* Co4Ni in I4/m: GGA-PBEsol DOS near EF (about ±0.4 eV) 1.113 states/eV per atom, spin polarization P close to the Fermi level -59.19 %, GH 116.6 GPa, polycrystalline Young's modulus (Hill) 301.0 GPa, c11 367.5 GPa, c12 160.5 GPa
* Cd2SnSiBi4 in I-4: MS0 DOS near EF (about ±0.4 eV) 0.143 states/eV per atom
* Nb5Sn in P2/m: optB86b-vdW DOS near EF (about ±0.4 eV) 0.865 states/eV per atom
* Pd5PtAg2 in P2/m: r²SCAN DOS near EF (about ±0.4 eV) 1.184 states/eV per atom, highest zone-center phonon frequency of the computed cell 213.1 1/cm, enthalpy of mixing ΔH_mix from the R-3m end members Pt3Ag and Pd3Ag -11.09 meV per atom
* NiIn2 in Fm-3m: BLYP (remark: doubtful) DOS near EF (about ±0.4 eV) 0.502 states/eV per atom
* SrIrFeGe2 in I-4m2: GGA-PBEsol DOS near EF (about ±0.4 eV) 0.687 states/eV per atom, spin polarization P close to the Fermi level -29.17 %, highest zone-center phonon frequency of the computed cell 278.9 1/cm, max. atomic spin moment ms 0.528 Bohr magnetons
* In4AlAs2NSb2 in Cm: DFT-LDA DOS near EF (about ±0.4 eV) 0.123 states/eV per atom
* Ga4BiSb3 in P-43m: r²SCAN DOS near EF (about ±0.4 eV) 0.037 states/eV per atom, GH 31.81 GPa, polycrystalline Young's modulus (Hill) 78.91 GPa, highest zone-center phonon frequency of the computed cell 216.2 1/cm, enthalpy of mixing ΔH_mix from the F-43m end members GaSb and GaBi 5.401 meV per atom, VRH Poisson's ratio 0.240
* La6AsP3Se2 in C2, +1.6% (100) biaxial strain: rev-vdW-DF2 DOS near EF (about ±0.4 eV) 0.370 states/eV per atom
* Hf2SnNbO8 in Cmm2: GGA-PBEsol DOS near EF (about ±0.4 eV) 0.217 states/eV per atom, GH 90.88 GPa, polycrystalline Young's modulus (Hill) 233.9 GPa, VRH Poisson's ratio 0.287, longitudinal wave speed cL in a polycrystal 6.247 km/s, transverse elastic wave velocity in the polycrystal 3.416 km/s
* Cu2GeS3 (copper germanium sulphide) in P31m, fixed Cu2GeSe3 cell: HSE12s (remark: doubtful: a control may not isolate what it is meant to, or may not be quite as described) DOS near EF (about ±0.4 eV) 0.240 states/eV per atom
* Rh4IrPtCu6 in Cm: SOGGA DOS near EF (about ±0.4 eV) 1.091 states/eV per atom
* Pd2PtIn3 in P-3m1: HSE DOS near EF (about ±0.4 eV) 0.264 states/eV per atom, enthalpy of mixing ΔH_mix from the Pm-3m end members PdIn and PtIn -16.87 meV per atom
* Ge4S5Te3 in P3m1: r²SCAN DOS near EF (about ±0.4 eV) 0.371 states/eV per atom
* Si3As4 in Fd-3m: HSE DOS near EF (about ±0.4 eV) 0.308 states/eV per atom
* CoCu3 in C2/m: GGA-PBEsol DOS near EF (about ±0.4 eV) 0.669 states/eV per atom, spin polarization P close to the Fermi level -48.60 %, highest zone-center phonon frequency of the computed cell 282.7 1/cm, max. atomic spin moment ms 1.536 Bohr magnetons